Calculated properties

Crystal & Space group & Functional & Result \\
\hline
CaLa2N & R3m & r2SCAN+rVV10 & normalized volume derivative of the magnetic moment, (V/M)(dM/dV) 0.15; hydrostatic bulk modulus 37.7 GPa \\
Ge2ON2 & Cmc21 & DFT (r2SCAN) & Ge 4s electron count per atom (filled states) 0.8; occupied Ge 4s band center relative to the valence band maximum -9.52 eV; Ge 4p electron count per atom (filled states) 1.1; occupied Ge 4p band center relative to the valence band maximum -4.29 eV; O 2p electron count per atom (filled states) 5.0; occupied O 2p band center relative to the valence band maximum -2.76 eV \\